With HSE06, we obtain for the (110) surface plane of HfCuTlS3 (space group Cmcm, orthorhombic) (10.6 Å film) a mean NN distance of 2.450 Å, a separation of the film's two opposite outermost atomic planes of 10.22 Å and a minimum atomic pair distance r_min of 2.206 Å.

Calculations on the (110) surface plane of AlPtCoMn (space group F-43m, cubic) (8.4 Å film) with LDA (VWN) yield a DOS near EF (about ±0.2 eV) of 0.664 states/eV per atom and a largest on-site spin moment of 3.564 μ_B.